First-principles data

## NaNi2CoO6 (space group C2/m)
r2SCAN+U+rVV10 results
bulk modulus B: 83 GPa

## Sc2HfC2Bi2 (space group R-3m)
r2SCAN+D4 results
bulk modulus B: 64 GPa